Calculated properties

We ran r2SCAN on monoclinic Co2Ni5 [C2/c] and found that its total magnetic moment per atom is 1.1 μ_B/atom.
When rhombohedral CaAl2O(BO3)2 [R-3c] is calculated with r²SCANh, the total magnetic moment per atom is 0.0 μ_B/atom.
We ran r2SCAN on LuMnPb2 [Pbam] and found that its total magnetic moment per atom is 0.9 μ_B/atom.
We ran r²SCAN+U on orthorhombic Bi3FeO6 [Cmc21] and found that its total magnetic moment per atom is 0.0 μ_B/atom.
We ran r²SCAN+rVV10 on Nd2Zr3O8Br2 [Pbcn] (remark: 4f moments left out) and found that its total magnetic moment per atom is 0.0 μ_B/atom.
We ran HSE06+D3 on monoclinic ordered AgGaTe1.5S0.5 [C2] and found that its total magnetic moment per atom is 0.0 μ_B/atom.
We ran OFR2 on alpha′-FeCo and found that its total magnetic moment per atom is 2.3 μ_B/atom. Measurements on it find a saturation moment per atom of 2.5 μB (ordered CsCl type, 298 K, atomically ordered, approximate value).
When trigonal Ca5O4(OH)2 [P-3m1] is calculated with r²SCAN+rVV10, the total magnetic moment per atom is 0.0 μ_B/atom.
When rhombohedral ordered Mg0.5Zn0.5Te0.5Se0.5 [R3m] is calculated with r²SCAN+rVV10, the total magnetic moment per atom is 0.0 μ_B/atom.
When rock-salt SrSe [Fm-3m] is calculated with r2SCAN, the total magnetic moment per atom is 0.0 μ_B/atom.
We ran r²SCAN+U on orthorhombic Co2SiO4 [Imma] and found that its total magnetic moment per atom is 0.0 μ_B/atom.
When tetragonal NaZn2GaSe4 [I-4] is calculated with r²SCAN+rVV10, the total magnetic moment per atom is 0.0 μ_B/atom.
We ran r2SCAN on Nb2AlB6 [P6/mmm] and found that its total magnetic moment per atom is 0.0 μ_B/atom.
We ran r2SCAN on cubic Rb2KAsF6 [Fm-3m] and found that its total magnetic moment per atom is 0.0 μ_B/atom.
We ran r2SCAN on orthorhombic Sr2Rh5B4 [Fmmm] and found that its total magnetic moment per atom is 0.0 μ_B/atom.
We ran r2SCAN on cubic Rh7In [Fm-3m] and found that its total magnetic moment per atom is 0.0 μ_B/atom.